Simulation summary

Within r2SCAN molecular dynamics, one impact of a neutral 25 eV Ar atom on (001) surface of aminated monoclinic HfO2 with bridge-bonded NH2 (3.8 nm⁻²) and bridge-bonded OH (3.8 nm⁻²) (incident along the normal, aimed at a point 0.1 Å from the highest Hf atom, on a line that passes 1.90 Å from H 1.2 Å above the top and 1.82 Å from N 0.4 Å above the top, slab at 0 K) (remark: one trajectory, not a mean) is found to have a greatest recoil energy of any of the slab's Hf atoms of 8.19 eV, a greatest recoil energy of any of the slab's H atoms of 0.36 eV and a greatest recoil energy of any of the slab's N atoms of 0.86 eV.